First-principles data

## Ag1 Au3 Co3 (I4mm, No. 107)
PET-OMat-S (machine-learned potential) results
arithmetic mean of the Voigt and Reuss shear moduli: 23.09 GPa
E_VRH: 65.56 GPa
elastic stiffness c11: 160.2 GPa
elastic stiffness c12: 111.9 GPa
elastic stiffness c13: 135.1 GPa
elastic stiffness c33: 146.4 GPa

## cubic ScPb2TaO6 (Fm-3m), at 6 GPa
mBJ results
calculated VBM–CBM gap: 3.75 eV

## ZnSc2SnO6 (R3)
SevenNet-l3i5 (machine-learned potential) results
average volume per atom: 12.0 A^3/atom

## C6H8O4 (P1)
M06 results
calculated VBM–CBM gap: 5.63 eV

## Mo2 N2 Ru1 Si1 (P4mm, No. 99)
vdW-DF-cx results
DOS near EF (about ±0.2 eV): 0.810 states/eV per atom

## C16H4Cl4N4 (P-1, No. 2)
r2SCAN+rVV10 results
conduction-band effective mass: 3.31 m0

## Al1 Ga3 Na4 O8 (P1, No. 1)
r2SCAN meta-GGA results
average volume per atom: 12.9 A^3/atom

## neodymium tritelluride (Cmcm, No. 63)
r2SCAN+SOC results
magnetic moment per atom: 0.75 μB/atom

## Li1 Se2 Ti1 (R-3m, No. 166), constrained to the LiCrSe2 lattice
PBEsol+DMFT results
calculated VBM–CBM gap: 0.00 eV

## Zr3Ir (Pm-3n)
DFT (PBEsol) results
formation energy per atom: -0.47 eV per atom

## Bi4 Ta3 (I4/mmm, No. 139)
r2SCAN meta-GGA results
ρ: 12.35 g/cm³
mean NN distance: 2.982 Å
a: 3.463 Å
unit cell dimension c: 30.92 Å
mean bond length between the Bi site and its 14 nearest neighbours: 3.647 Å

## rh-indium sesquioxide, [0001], [1-100] shear strain component = +1.5%
HSE06 hybrid DFT results
remark: doubtful: the differences between the cells may be largely numerical noise or rounding
conduction-band effective mass: 0.20 m0
lab value: unstrained In2O3 (cubic, Ia-3): electron mass = 0.3 m_e

## S6 Sn2 Zr1 (P-3m1, No. 164), constrained to the ZrSn2Se6 lattice
r2SCAN+D3(BJ) results
bulk modulus B: 14 GPa

## PdSn6 (P4/mmm)
WC results
remark: doubtful
DOS near EF (about ±0.2 eV): 0.405 states/eV per atom

## C2 I4 O2 Pt2 (C2/c, No. 15), (001) biaxial strain, ε = -2.25%
rVV10 results
remark: doubtful
conduction-band effective mass: 1.71 m0

## Al8 Pb1 (I4/mmm, No. 139)
r2SCAN+rVV10 results
average volume per atom: 17.8 A^3/atom